Calculations on the gas-phase dissociative ionization e⁻ + GaMe3(PH3) → GaMe2(PH3)⁺ + CH3 + 2 e⁻ with r2SCAN-D4//ωB97X-D3(BJ) (remark: not checked against measurements) yield a thermochemical threshold energy at 0 K of 8.25 eV.

With PBE0-D3(BJ)//ωB97X-D3(BJ), we obtain for the gas-phase dissociative ionization e⁻ + [AlMe2Cl]2 → AlMe2Cl⁺ + AlMe2Cl + 2 e⁻ (remark: not checked against measurements) a thermochemical threshold energy at 0 K of 10.70 eV.

Calculations on the gas-phase ion-pair formation e⁻ + GeMe2(OH)2 → GeMe(OH)2⁺ + CH3⁻ + e⁻ with B2GP-PLYP-D3(BJ)//ωB97X-D3(BJ) (remark: not checked against measurements) yield a thermochemical threshold energy at 0 K of 10.33 eV.

With B2GP-PLYP-D3(BJ)//ωB97X-D3(BJ), we obtain for the gas-phase dissociative electron attachment e⁻ + SiF3(dmp) → SiF3 + dmp⁻ (dmp: 3-dimethylaminopropyl) (remark: not checked against measurements) a thermochemical threshold energy at 0 K of 4.37 eV.

With PBE0-D3(BJ)//ωB97X-D3(BJ), we obtain for the gas-phase dissociative ionization e⁻ + CoMe2 → CoMe + CH3⁺ + 2 e⁻ (remark: not checked against measurements) a thermochemical threshold energy at 0 K of 12.11 eV.

Calculations on the gas-phase DI channel e⁻ + WCl2Br3 → 2e⁻ + WCl2Br2⁺ + Br with B2GP-PLYP-D3(BJ)//ωB97X-D3(BJ) (remark: not checked against measurements) yield a thermochemical threshold energy at 0 K of 10.06 eV.

With CCSD(T)//ωB97X-D3(BJ), we obtain for the formation of the SF⁺/O⁻ ion pair in electron collisions with free SOF molecules (remark: not checked against measurements) a thermochemical threshold energy at 0 K of 14.02 eV.

With r2SCAN-D4//ωB97X-D3(BJ), we obtain for dissociative attachment of an electron to an isolated Cu(C3H5) molecule to give the allyl anion and atomic copper (remark: not checked against measurements) a thermochemical threshold energy at 0 K of 1.45 eV.